First-principles data

Hf$_8$C$_5$N (space group C222) by DFT (PBE) → density 12.63 g/cm^3, mean nearest-neighbour distance 2.268 Å, lattice constant a 6.514 Å, unit cell dimension b 9.308 Å, length of lattice vector c 6.513 Å, average nearest-neighbor distance around N (CN = 6) 2.314 Å
Cu$_3$TaSeS$_3$ (space group R3m) by DFT (r2SCAN) → density 5.349 g/cm^3, mean nearest-neighbour distance 2.333 Å, lattice constant a 7.900 Å, length of lattice vector c 9.421 Å, average nearest-neighbor distance around S (CN = 4) 2.336 Å, average nearest-neighbor distance around Se (CN = 4) 2.475 Å
YSc$_4$Ga$_2$N$_7$ (yttrium scandium gallium nitride) (space group Cm) by DFT (PBEsol) → density 5.287 g/cm^3, mean nearest-neighbour distance 2.118 Å, lattice constant a 10.65 Å, unit cell dimension b 3.206 Å, length of lattice vector c 9.347 Å, interaxial angle β in the conventional cell 94.90 degrees
Sc$_3$InN$_4$ (scandium indium nitride) (space group Pm-3m) by DFT (PBE) → density 5.332 g/cm^3, mean nearest-neighbour distance 2.283 Å, lattice constant a 4.566 Å, average nearest-neighbor distance around Sc (CN = 6) 2.283 Å, average nearest-neighbor distance around In (CN = 6) 2.283 Å
Cs$_2$Pb$_2$ICl$_3$Br$_2$ (space group Fmmm) by DFT (PBEsol) → density 4.544 g/cm^3, mean nearest-neighbour distance 3.119 Å, lattice constant a 11.20 Å, unit cell dimension b 11.78 Å, length of lattice vector c 11.90 Å, average nearest-neighbor distance around Cl (CN = 2) 2.810 Å
NaLiTa2O6 (space group R3) by DFT (PBEsol) → density 7.149 g/cm^3, mean nearest-neighbour distance 1.992 Å, lattice constant a 5.345 Å, length of lattice vector c 13.74 Å, average nearest-neighbor distance around Ta (CN = 6) 1.988 Å
Al$_4$Sb$_3$N (space group P-43m) by DFT (r2SCAN) → density 4.384 g/cm^3, mean nearest-neighbour distance 2.251 Å, lattice constant a 5.693 Å, average Al nearest-neighbor distance 2.010 Å
Co$_3$NiSiGe (space group Pm) by DFT (r2SCAN) → density 8.497 g/cm^3, mean nearest-neighbour distance 2.326 Å, lattice constant a 4.938 Å, unit cell dimension b 3.748 Å, length of lattice vector c 7.102 Å, interaxial angle β in the conventional cell 91.11 degrees